According to LDA on r²SCAN+rVV10 geometries, a free-standing (001) film of 6 cation layers cut from monoclinic (P21/c) HfO2 (2×1 cell, bare, doped with 2 Sm for Hf and 1 O vacancy per 53 Å² cell, dopants in the outermost cation layer) (remark: not checked against measurements; includes a lasting rearrangement of the host) has an E_sol, Sm from bixbyite Sm2O3, monoclinic HfO2 given off of -0.650 eV per Sm and a vacuum-level offset of the doped film minus that of the undoped film (dopant-side face relative to the opposite face) of -1.34 eV.
According to r2SCAN, an O atom (bonded to 3 In; 3.89 Å from the defect) at interstitial H (charge -1; as H on metal; nearest metals In at 1.8 Å, In at 1.9 Å, In at 2.9 Å, In at 3.2 Å and In at 3.3 Å) in amorphous In-Ga oxide (In:Ga = 3:1) (remark: such values missed their lab check; a learned potential made the glass; usually not the lowest form at this charge) has an oxygen-17 quadrupolar coupling C_Q of 4.86 MHz and a quadrupolar asymmetry parameter η_Q of 0.66.
According to ωB97M-V//ωB97X-D3(BJ), the product complex of the gas-phase reaction Ru(cyclo[CHCHCHCHN])(EtCp) + Si(O)(OSiH3)3 → Ru(cyclo[C(CHCH3)CHCHCHCH])(cyclo[CHCHCHCHN]) + Si(OH)(OSiH3)3 (doublet; second reactant: a molecular model of a non-bridging oxygen, which is an Si-O radical; surface modeled: silica) (remark: not checked against measurements) has a relative enthalpy ΔH at 298 K (isolated reactants taken as zero) of -188.6 kJ/mol.
According to r2SCAN, an O atom (bonded to 1 Ga and 3 Zn; 2.92 Å from the defect) at an O vacancy holding two H (charge +2; as one H on metal and a hydroxyl; the missing O was bonded to 2 Ga and 1 Zn; nearest metals Ga at 1.8 Å, Ga at 1.9 Å, Zn at 2.6 Å, Zn at 3.2 Å and Ga at 3.4 Å) in amorphous In-Ga-Zn oxide (In:Ga:Zn = 1:3:6) (remark: such values missed their lab check; a learned potential made the glass) has an oxygen-17 quadrupolar coupling C_Q of -3.65 MHz and a quadrupolar asymmetry parameter η_Q of 0.89.
According to LAK with a full core hole on r²SCAN geometries, the mean spectrum of 8 random O atoms in amorphous InGaZnO_x (In/Ga/Zn molar ratio 2/1/2) (undefected host, quenched structure no. 5, broadening width 1 eV, energies corrected to reproduce the experimental peak in ZnO) (remark: not checked against measurements; a learned potential made the glass) has an O K-edge XANES peak cross-section (only peak) of 0.91 Mb.
At the transition-state theory on HSE06//r²SCAN+rVV10 with r²SCAN+rVV10's prefactor level, one hafnium atom adsorbed on a 1T-phase HfS2 monolayer (remark: the same calculation in r2SCAN+rVV10 missed its lab check on barriers; the program warned about an electronic state; assumes that the spin changes freely along the path) shows an adatom hop rate per path along the easy diffusion direction at 25 °C of 0.040 s⁻¹, an adatom hop rate per path along the easy diffusion direction at 100 °C of 26 s⁻¹, an adatom hop rate per path along the easy diffusion direction at 250 °C of 40000 s⁻¹ and an adatom hop rate per path along the easy diffusion direction at 400 °C of 2.4e+06 s⁻¹.
According to r2SCAN, an O atom (bonded to 2 Ga and 1 Zn; 3.20 Å from the defect) at an O vacancy (charge 0; the missing O was bonded to 3 Ga; nearest metals Ga at 1.4 Å, Ga at 2.2 Å, Ga at 2.8 Å, Zn at 3.3 Å and Ga at 3.3 Å) in a-GaZnO (Ga:Zn = 2:1) (remark: such values missed their lab check; a learned potential made the glass; the sign means little, as η is near 1) has an oxygen-17 quadrupolar coupling C_Q of 5.44 MHz and a quadrupolar asymmetry parameter η_Q of 0.92.
At the PBE0-D3(BJ)//ωB97X-D3(BJ) level, the gas-phase abstraction pathway from SiCl(CH3)3 + CF3 to SiCl(CH2)(CH3)2 + CHF3 (remark: the same calculation in ωB97M-V missed its lab check on activation energies) shows a doublet TS enthalpy relative to isolated reactants (T = 298 K) of 27.5 kJ/mol.